Computed values

compound, symmetry, case, method, remark, result
rutile GeO2, P42/mnm, Si(O), HSE06, an unsure finite-size correction; the host's gap may be too narrow, (+6/+4) defect level above the top of the valence band 1.60 eV; (+6/+4) defect level below the bottom of the conduction band 2.18 eV
Ge4SeS3, P-1, "interstitial Li, an ordered alloy", r2SCAN+rVV10 with HSE06 band edges + a hydrogenic model with r2SCAN's band mass, a lower state may be missing, (+1/0) defect level above the top of the valence band 1.59 eV; (+1/0) defect level below the bottom of the conduction band 0.03 eV
cubic AlSb, F-43m, Cu(Al), HSE06, "spin-orbit coupling matters here, and is left out; less sure for a partly filled d or f shell; this method missed its lab check", (−1/−2) defect level above the top of the valence band 0.64 eV; (−1/−2) defect level below the bottom of the conduction band 1.11 eV
rutile TiO2, -, Gd(Ti), HSE06, the host's gap is unsure; not checked against measurements; 4f levels left out, (+1/−1) defect level above the top of the valence band 0.77 eV; (+1/−1) defect level below the bottom of the conduction band 2.64 eV